Compound  System  Functional  Remark  Bond length O-Mo [Å]  Shortest bond length O-Ni (to the surface) [Å]  Longest bond length O-Ni (to the surface) [Å]  Height above the adsorbate-free surface's top heavy atom [Å]
bare Ni(111)  O atom (in ClMoO2; bonded to Mo, and to 2 Ni of the surface) of reacted MoO2Cl2 (split into ClMoO2 (on Ni) and Cl (on Ni)), coverage 1.20 per nm²  r2SCAN+rVV10  other products may be lower  1.80  2.03  2.18  1.8